Calculated properties

- W₂SSe₃ (P3m1, no. 156): HSE06@PBE computed largest E_g near the Fermi energy 1.279 eV, computed energy gap between occupied and unoccupied states 1.279 eV
- cubic cobalt zirconium hexafluoride: r²SCAN+rVV10 (remark: doubtful: the cells may be in different spin or electronic states, so their differences needn't come from the stated change) D(E) averaged from about 0.4 eV below to about 0.4 eV above E_F 0.515 states/eV per atom
- 2H-zinc monosulfide, neutral zinc vacancy defect, 36-atom simulation cell: GGA-PBE M_tot per cell 0.000 Bohr magnetons, largest local spin magnetic moment μ_spin 0.000 Bohr magnetons
- B2 CoFe (Pm-3m), (110) surface, 4.0 Å film: GGA-PBE D(E) averaged from about 0.2 eV below to about 0.2 eV above E_F 0.770 states/eV per atom, electron spin polarization in an energy window around E_F -57.62 %, largest local spin magnetic moment μ_spin 2.821 Bohr magnetons